Computed values

crystal, space group, theory, energy of mixing from CuAlTe2 and AgAlTe2 in the I-42d structure [meV/atom]
Al2AgCuTe4, I-4, PBE0, 6.06